crystal; functional; result
film of HfN (100) on Ta4AlC3 (0001); r²SCAN+rVV10; "work of separation 2.77 J m-2; minimum distance across the interface d_min 2.74 Å; contact potential difference -2.70 eV"
Cr3Ga contact on CdSe (000-1); r2SCAN; energy per unit interface area 1.37 J m-2